DFT results

GdRuO3 (space group Pnma) was studied in HSE, where its calculated least direct gap equals 1.78 eV.

monoclinic MgRu3Sb3 (space group P21/c, No. 14) was studied in r2SCAN+rVV10, where its net moment equals 0.00 μB per atom.